bare ruthenium(0001), reaction Hf(MeCp)2Me(OMe) → Hf(MeCp)2(OMe)* + Me* (Hf(MeCp)2Me(OMe) = methoxo(methyl)bis(methylcyclopentadienyl)hafnium) at a full inhibitor layer of trimethoxy(propyl)silane (bound by Si(nPr)(OMe)3 → SiC6H15O3* + ½ H2; 1.9 per nm²), surface cell area 1.57 nm²
functional: r²SCAN+rVV10
remark: an unconfirmed saddle
Bader atomic charge of the Ru atom taking part in the reaction, at the transition state: 0.06 e
Bader atomic charge of the Hf atom taking part in the reaction, at the transition state: 2.16 e
Bader atomic charge of the C atom taking part in the reaction, at the transition state: -0.40 e